{"compound": "LuScAsTe", "space_group": "R3m", "method": "LAK", "average volume per atom [Å3/atom]": 24.9}
{"compound": "Sr2InBiO6", "space_group": "C2/m", "method": "hybrid DFT (HSE06)", "remark": "doubtful: it includes the strain energy of another functional's geometry", "ΔH_f [eV/atom]": -1.97}
{"compound": "Ni2CuIn", "space_group": "I4/mmm", "method": "HSE12", "theoretical band gap [eV]": 0.00}
{"compound": "CaCdO2", "space_group": "R-3m", "method": "HLE16", "relative permittivity ε_r (electronic contribution, averaged over directions)": 3.814, "n_avg (long-wavelength limit, mean over directions)": 1.953, "extraordinary minus ordinary refractive index": -0.032}
{"compound": "InGa3Se4Te2", "space_group": "Cm", "method": "GW (G0W0 from HSE06)", "theoretical lowest direct bandgap [eV]": 1.965}
{"compound": "Nb3Rh", "space_group": "Pm-3n", "system": "uniaxially strained by +0.5% along [110]", "method": "hybrid DFT (HSE06)", "DOS within ~0.2 eV of E_F [states/eV per atom]": 0.388, "strain energy [meV per atom]": 0.309, "uniaxial stress σ (positive in tension) [GPa]": 1.179}
{"compound": "AgPtSb", "space_group": "F-43m", "method": "hybrid DFT (HSE06)", "remark": "without LO-TO splitting", "highest Γ-point phonon frequency [1/cm]": 156}
{"compound": "NaBO2", "space_group": "Cmc2_1", "system": "uniaxially strained by +3% along [010]", "method": "DD-RSH-CAM", "theoretical band gap [eV]": 9.47}
{"compound": "InAl4Sb5", "space_group": "I-4m2", "method": "hybrid DFT (HSE06)", "theoretical lowest direct bandgap [eV]": 1.656, "directionally averaged hole effective mass (harmonic mean) [mₑ]": 0.196, "Voigt–Reuss–Hill shear modulus [GPa]": 30.68, "Young's modulus (Voigt–Reuss–Hill average) [GPa]": 77.32, "single-crystal elastic constant C11 [GPa]": 100.1, "single-crystal elastic constant C12 [GPa]": 22.00}
{"compound": "TiGe3O8", "space_group": "C2/m", "system": "same cell size and shape as SnGe3O8", "method": "HSE06+BSE", "electron–hole binding energy of the lowest direct excitonic state [eV]": 0.675, "BSE refractive index at 589 nm": 2.200}
{"compound": "tetragonal LaVO4", "space_group": "I4_1/amd", "method": "HSE06+BSE", "remark": "doubtful", "electron–hole binding energy of the lowest direct excitonic state [eV]": 1.072, "lowest optically allowed excitonic transition energy [eV]": 3.955, "BSE refractive index at 589 nm": 2.113}
{"compound": "TaAgGa2", "space_group": "P4/mmm", "method": "OFR2", "average volume per atom [Å3/atom]": 15.8}
{"compound": "GdIr2Ga2", "space_group": "I4/mmm", "system": "uniaxially strained by -2% along [001]", "method": "hybrid DFT (HSE06)", "theoretical band gap [eV]": 0.00}
{"compound": "ScAl4As5", "space_group": "I-4", "method": "hybrid DFT (HSE06)", "lowest optical phonon frequency at Γ (imaginary shown as negative) [1/cm]": 98.40}
{"compound": "K2CdSiS3Te", "space_group": "Cm", "method": "DFT (r2SCAN)", "remark": "doubtful", "directionally averaged hole effective mass (harmonic mean) [mₑ]": 1.083}
{"compound": "LiRuF6", "space_group": "P312", "system": "(11-20) in-plane biaxial strain of +2%", "method": "GW (G0W0 from HSE06)", "theoretical band gap [eV]": 5.97}